Calculated properties

Crystal	Space group	Functional	G [GPa]	Modulus of elasticity [GPa]	Lateral contraction ratio ν	Mass per unit volume [g/cm³]	Bulk modulus (K) [GPa]	Universal elastic anisotropy (AU)
La2Ag4Zn3Al	P-4m2	r²SCAN	12.9	36.6	0.42	7.34	77.2	3.4
Sm2Fe2O3Se2	I4/mmm, no. 139	r²SCAN	46.6	120	0.28	6.94	84.2	0.70
Ti3VC2Sb2	P3m1, no. 156	r²SCAN	78.2	200	0.28	6.60	152	0.41
HfNiIrPt	Pmmm, no. 47	r²SCAN	127	325	0.28	17.5	243	0.29